First-principles data

adsorbate-free Mo (110) facet, surface Mo atom (bonded to 10 Mo, and to O of the adsorbate; 0.1 Å above the adsorbate-free surface's top heavy atom; one of 3 alike) beside reacted MoO2Cl2 (split into ClMo (on Mo), 2 × O (on Mo) and Cl (on Mo)), coverage 0.89 per nm²
functional: r2SCAN on r2SCAN+rVV10 geometries
remark: other products may be lower
ground-state Bader charge of Mo: 0.26 e
Bader charge on Mo in the core-hole state, including the charge of the hole: -0.17 e
highest minus lowest initial-state Mo 3d5/2 core-level shift (CLS) among like atoms: 0.22 eV